Crystal & Space group & Case & Functional & Remark & Result \\
\hline
CO adsorption on Si$_{0.5}$Ge$_{0.5}$(100), each dimer OH-terminated at Si and H-terminated at Ge, in an alternating (zigzag) arrangement along the row & - & coverage 0.82 per nm², reacted: its C on 1 Ge and 1 Si, inserted into a surface bond, and in the surface 1 Ge-Si bond opened & ωB97M-V//r2SCAN+rVV10 & not checked against measurements; one random arrangement of the alloy; other products may be lower & reactive adsorption energy relative to the gas-phase molecule (negative = exothermic) -0.04 eV \\
amorphous Ga-Zn mixed oxide with a molar Ga-to-Zn ratio of 1:2 & - & Zn atom (bonded to 4 O; 3.70 Å from the defect) at an O vacancy (charge +2; the missing O was bonded to 4 Zn; nearest metals Zn at 2.1 Å, Zn at 2.4 Å, Zn at 2.5 Å, Zn at 2.9 Å and Ga at 3.0 Å) & DFT-r2SCAN & not checked against measurements; a learned potential made the glass; includes a lasting rearrangement of the glass; without the cell's charged background, about 0.2 eV higher per unit of positive charge; with the core hole its sign may differ & initial-state zinc 1s core-electron binding energy minus its mean value in the film without defects -0.16 eV; initial-state chemical shift of the Zn 1s XPS binding energy from the same atom's defect-free value 0.15 eV \\
B3-type GaN with cation-site occupancies of 16.7% Zn and 16.7% Ti & - & 0 GPa, Ga$_{32}$Zn$_{8}$Ti$_{8}$N$_{48}$ quasirandom supercell, single configuration & HSE06 on r2SCAN+rVV10 geometries & not checked against measurements & valence band edge relative to the wurtzite VBM, with levels aligned at the anions -0.32 eV; CBO with respect to the wurtzite phase (anion-aligned, positive if higher than in wurtzite) 0.10 eV \\
tantalum nitride TaN & P$\bar{6}$m2 & free-standing wire, 0.92 nm across and running along [2$\bar{1}$$\bar{1}$0],, wire stoichiometry Ta$_{9}$N$_{9}$, 18-atom 1D unit cell, alternative spin state, summed moment 0.29 μB/cell, max. local moment 0.22 μB & RPBE on rescaled r2SCAN geometries & not checked against measurements; functionals differ widely on its moments; another spin state competes & ballistic Landauer conductance normalised to wire cross-sectional area (axial current, 300 K) 0.471 ×10¹⁵ S/m² \\
AlH(N,N′-dimethylacetamidinato) adsorbate on Al/Sc-terminated Al$_{3}$Sc(111) & - & Me-amd: N,N'-dimethylacetamidinate & rev-vdW-DF2 & this method missed its lab check & formation energy relative to Al(s), CH$_{4}$(g), NH$_{3}$(g) and H$_{2}$(g) 2.36 eV \\
clean Mo(110) surface & - & Cl atom (bonded to Hf, and to Mo of the surface; one of 3 alike) of intact adsorbed HfCl4, at a coverage of 0.89/nm² & r2SCAN+rVV10 & - & chlorine–hafnium bond length 2.47 Å; Cl–Mo bond length to the surface 2.61 Å; perpendicular height above the outermost heavy atom of the adsorbate-free substrate 2.7 Å \\
bare Cu(111) & - & reaction Ru(tmm)(CO)3 → Ru(tmm)(CO)2* + CO* (Ru(tmm)(CO)3 = tricarbonyl(trimethylenemethane)ruthenium) at a full inhibitor layer of benzenethiol (bound by PhSH → C6H5S* + ½ H2; 5.4 per nm²), less one molecule per cell,, 1.48 nm² cell, gas at 10 Pa & transition-state theory on r2SCAN+rVV10 & not checked against measurements; a higher saddle may lie on the way; a lower path may exist; the inhibitors move aside, over an unknown barrier; the product can fall back, so it assumes a further step that takes 1 s; with estimated vibrations & log10 of the net rate per site in s⁻¹ at 150 °C, for this reaction in the absence of competing ones -46.1; log10 of the net rate per site in s⁻¹ at 250 °C, for this reaction in the absence of competing ones -39.8; log10 of the net rate per site in s⁻¹ at 350 °C, for this reaction in the absence of competing ones -35.5 \\
Ni segregated at the Σ5 (310)[001] symmetric tilt grain boundary in fcc Ag & - & one solute per 1.07 nm² of boundary area & DFT-PBEsol & only its sign in r2SCAN was checked against measurements & Rice-Wang ΔW$_{sep}$ per solute, no solute migration to a better surface site after cleavage (< 0 embrittling) 0.74 eV \\
gas-phase dissociative attachment (e + Ir(SiH$_{3}$)(CO)$_{2}$ → SiH$_{3}$ + Ir(CO)$_{2}$⁻) & - & - & B2GP-PLYP-D3(BJ)//ωB97X-D3(BJ) & not checked against measurements & thermodynamic threshold energy at 0 K 0.65 eV \\
CaCu5-type LaCu5 & P6/mmm & (10-11) top surface, current in that plane and perpendicular to [-12-10], single crystal with fully diffuse surfaces & r2SCAN + a Boltzmann size-effect model & not checked against measurements; its bulk resistivity comes from a calculation that missed its lab check; the phonons aren't converged & electrical resistivity at T = 295 K for a square cross-section interconnect line with 5 nm width 49.8 μΩ cm; electrical resistivity at T = 295 K for a square cross-section interconnect line with 10 nm width 37.0 μΩ cm; electrical resistivity at T = 295 K for a square cross-section interconnect line with 20 nm width 30.8 μΩ cm \\
gas-phase ligand exchange ScCp2Cl + AlH3 → ScHCp2 + AlH2Cl & - & - & ωB97X-D3(BJ) & - & length of the reacting Sc–Cl bond in the first reactant 2.37 Å; BO_Mayer(Sc–Cl) of the reacting bond in reactant 1 1.00; Sc partial charge in the first reactant (Hirshfeld scheme) 0.44 e; bond distance d(Al–H) (reactant 2, reacting bond) 1.59 Å; Mayer bond order (MBO) of the reactive Al–H bond in the second reactant 0.95; aluminum partial charge in reactant 2 (Hirshfeld scheme) 0.49 e \\
beta-Si$_{3}$N$_{4}$ & - & P-on-Si substitution (P$_{Si}$), charge -2, spin 1/2, about C1 symmetry, nucleus: P with 2 N at 1.73 to 1.76 Å, part of the defect and with the most spin & PBEsol on HSE06 geometries & this charge is never the stable one & local spin population from Voronoi analysis 0.523 electrons \\
ordered Hf$_{0.5}$Zr$_{0.5}$O$_{2}$ & Cmmm & In-on-Hf substitution (In$_{Hf}$) & DFT-HSE06 & a lower state may be missing; the carriers may be the host's own; a charge may not be stable; a further charge may be stable; not checked against measurements & highest stable charge state 1 e \\
Al5W & P6322 & 0.2 at.% excess Al & RPBE + dilute-defect thermodynamics & the same calculation in r2SCAN missed its lab check on diffusion in compounds; a lower path may exist & total effective activation energy Q for diffusion perpendicular to the c axis by the W antisite/vacancy defect pair at 300 °C, sum of formation and migration terms 5.99 eV; in-plane (⟂ c) effective diffusion activation energy at 300 °C, divacancy mechanism, including formation and migration terms 5.46 eV \\
a 5-atom Mo cluster on Ru(0001) & - & lowest form found, unreacted with the surface & DFT-PBEsol & the same calculation in r2SCAN+rVV10 missed its lab check & binding energy per atom relative to isolated adatoms (positive = bound) 0.14 eV; energy required to detach a single atom from the cluster onto the bare surface as an isolated adatom 0.42 eV; formation energy per metal atom (reference: bulk metal) 0.87 eV; average binding energy per atom of the supported cluster, free-atom reference (positive = bound) 6.25 eV; fragmentation energy into adsorbed clusters of 3 and 2 atoms 0.71 eV \\
antipolar orthorhombic (Pbca) HfO2 with Zr on 25% of the cation sites, with the dopants filling adjacent cation planes in turn, normal to the polar phase's a axis & - & no external stress, supercell composition Hf$_{24}$Zr$_{8}$O$_{64}$ & DFT (LDA) & - & shortest lattice parameter of the pseudocubic cell 4.958 Å; middle pseudocubic lattice parameter 5.008 Å; long-axis lattice parameter of the pseudocubic cell 5.186 Å \\